Computed values

- Ca2PdAg6 (C2/m): DFT-r2SCAN volume 20.1 Å³/atom
- C14H9NOS (P21): r2SCAN+rVV10 volume 10.6 Å³/atom
- Sr2ZnIn2 (C2/m): DFT-r2SCAN (remark: metallic, and in good metals electrons carry most of the heat) bulk over shear modulus 1.75, longitudinal sound speed 3.48 km/s, transverse sound speed 1.98 km/s, mean sound speed 2.20 km/s, Debye temperature 210 K, minimum lattice thermal conductivity 0.43 W/(m K)
- Ag3BiS3 (R3c): r2SCAN shifted to the HSE06 gap + SOC refractive index at 589 nm (across c) 3.59, refractive index at 589 nm (along c) 3.31